First-principles data

Task: estimate the rev-vdW-DF2//r2SCAN+rVV10 result for the reaction 1/2 O2(g) → O(surface) on initially bare 4H-SiC(11-20), after adsorbing 22.4 O per nm² (1.07 nm² cell) (remark: r2SCAN+rVV10 missed its lab check on metals; a lower structure may exist; a rebuilt layer, which a real surface needn't reach).
Answer: ΔE<sub>r</sub> averaged over coverage from 0 to this value -3.51 eV and mean energy change of the reaction on going from 14.9 nm⁻² to this coverage -2.83 eV

Task: estimate the rev-vdW-DF2 result for a parallel bilayer of GaSe-type AlSe on HfSe2 in AbC CaaC stacking (stacking notation starts at the bottom, capitals mark anions, common in-plane lattice imposed on the layers) (remark: not checked against measurements; sensitive to the choice of valence shells).
Answer: energy relative to AbC AbbA stacking 76.06 meV per unit cell and vdW gap d<sub>vdW</sub> (atomic plane to atomic plane) 3.735 angstrom

Task: estimate the PBEsol (partly with r2SCAN force constants) + T-matrix and Boltzmann transport result for substitutional nickel on the gallium site (Ni<sub>Ga</sub>) in β-Ga<sub>2</sub>O<sub>3</sub> (C2/m) (octahedrally coordinated Ga site, q = +1, defect density 1e20 cm⁻³, without phonon-carrier scattering, orientation-averaged) (remark: the same calculation in r2SCAN missed its lab check on dopants that give free carriers; the defect's scattering is probably a little low; the change in the bonds probably reaches beyond the atoms calculated).
Answer: lattice thermal conductivity κ<sub>L</sub> at room temperature including only the force-constant perturbation of the defect 15.9 W/(m K)

Task: estimate the r2SCAN+rVV10 result for AlN, layered hexagonal, buckling suppressed by constraint, cation-site dopants Be (16.7%) and Ge (16.7%) (stress-free, Al<sub>32</sub>Be<sub>8</sub>Ge<sub>8</sub>N<sub>48</sub> SQS supercell, one configuration).
Answer: average volume per cation 19.21 Å3 and ratio of lattice constants c/a 1.334